First-principles data

r2SCAN+U predicts that Ca3MoO5 [P1, No. 1] has a site magnetic moment (max.) of 1.05 Bohr magnetons. PBE gives Y2ScIn3 [P4/mmm, No. 123] a bulk modulus K of 60 GPa. PBE predicts that BeB2 [P63/mmc] has a tensile modulus of 435 GPa. DD-r2SCANH predicts that LiF [Fm-3m] has a difference between the lowest direct and fundamental band gaps (E_dir − E_g) in DD-r2SCANH of 0.00 eV. PBE predicts that Eu3O2(OH)2 [R-3m, No. 166] has a volumetric mass density of 6.77 g/cm3, an energy above the convex hull of competing phases of 17 meV per atom, an atomization energy per atom of 4.75 eV/atom and an electronic DOS g(E_F) of 0.38 per eV per atom. r2SCAN gives double perovskite Ba2LuSbO6 a magnetization M of 0.00 μ_B/atom. r2SCAN gives AgGaBr4 [C222_1, No. 20] a volumetric mass density of 4.15 g/cm3, an energy above the convex hull of competing phases of -28 meV per atom and an atomization energy per atom of 2.65 eV/atom. PBE predicts that WMn [Pm-3m, No. 221] has a magnetization M of 0.00 μ_B/atom. r2SCAN with independent particles and HSE06's gap, at long wavelengths gives ZrTaN3 [Pnma, No. 62] (gap: HSE06, wavelength: 589, thickness: 500) a zero-frequency IPA refractive index n(0) of 3.20 and a Δn(ω→0) in the IPA of 0.217. r2SCAN+U predicts that Li2Y2MoO5 [C2/c, No. 15] has a volumetric mass density of 4.69 g/cm3 and an energy above the convex hull of competing phases of 191 meV per atom. r2SCAN+U gives Li4GeV2SiO10 [P-4m2, No. 115] a V/N of 10.3 Å³ per atom. r2SCAN gives BaCaSi2N4 [P21] a magnetization M of 0.00 μ_B/atom. r2SCAN gives BiTiOsO6 [P312, No. 149] a site magnetic moment (max.) of 1.33 Bohr magnetons, a J_s of 0.00 T and a min(E_non-FM) − E_FM of -37.5 meV per magnetic atom. r2SCAN gives Sr2TaMoO6 [I4/m] a ΔE_f of -2.98 eV/atom. r2SCAN gives Mn2Th4P3N4 [I4/mmm, No. 139] a site magnetic moment (max.) of 3.63 Bohr magnetons, a J_s of 0.00 T, an absolute DOS spin polarization at E_F of 0.0 % and a min(E_non-FM) − E_FM of -440 meV per magnetic atom. r2SCAN+U gives CrSb3O6 [C2, No. 5] a V/N of 13.3 Å³ per atom. r2SCAN+U gives NiCr2SiO6 [P-1] a ΔE_f of -2.31 eV/atom. r2SCAN gives Na2Mg3Pb2 [Ibam] a volumetric mass density of 4.90 g/cm3, an energy above the convex hull of competing phases of -9 meV per atom, an atomization energy per atom of 2.07 eV/atom and an electronic DOS g(E_F) of 0.012 per eV per atom. PBE gives Np3Pd2BiAs2 [R-3m, No. 166] a V/N of 23.7 Å³ per atom. r2SCAN+rVV10 predicts that Ag3BiSe3 [R3c, No. 161] has a V/N of 24.0 Å³ per atom. r2SCAN+U gives Li9Fe5O14 [P-1, No. 2] a ΔE_f of -1.85 eV/atom. r2SCAN+rVV10 gives K3Tl2Bi3 [Cmcm, No. 63] a ΔE_f of -0.33 eV/atom. r2SCAN gives Cs2InBSe5 [Cc, No. 9] a magnetization M of 0.00 μ_B/atom. r2SCAN+rVV10 predicts that VSBr [Pmmn, No. 59] has a site magnetic moment (max.) of 1.78 Bohr magnetons and a J_s of 0.35 T. vdW-DF-cx gives Sb2OSe2 [C2/m, No. 12] a V/N of 23.2 Å³ per atom. r2SCANh predicts that ordered Ga0.25Al0.75P [P2_1, No. 4] has a V/N of 20.4 Å³ per atom. PBE gives Rb4K5Br9 [I4/mmm, No. 139] a volumetric mass density of 1.84 g/cm3, an energy above the convex hull of competing phases of 57 meV per atom and an atomization energy per atom of 2.82 eV/atom. PBE gives Sc3IrC4 [Immm, No. 71] a volumetric mass density of 6.64 g/cm3, an energy above the convex hull of competing phases of -9 meV per atom, an atomization energy per atom of 6.90 eV/atom and an electronic DOS g(E_F) of 0.34 per eV per atom. PBE+U gives Mn3O(CN2)2 [P-3m1, No. 164] a high-frequency dielectric constant of 4.61, a lowest optical phonon frequency at Γ of 45 1/cm and a maximum phonon frequency ω_max at Γ (with NAC) of 2189 1/cm. r2SCAN predicts that Li3BeBrF4 [R3m, No. 160] has a magnetization M of 0.00 μ_B/atom. r2SCAN gives Li2BaAs2 [I4/mmm, No. 139] a volumetric mass density of 4.53 g/cm3, an energy above the convex hull of competing phases of -29 meV per atom and an atomization energy per atom of 3.22 eV/atom. PBE predicts that ScRu2Be3 [P6/mmm, No. 191] has a calculated band-gap energy of 0.00 eV.